Simulation summary

Calculations on LiAlSiTe4 in I-4, No. 82 with HSEsol yield a volume of 31 Å3/atom.
Calculations on FrRaCrF5 in Pmmm, No. 47 with r2SCAN+U+rVV10 yield a volume of 20 Å3/atom.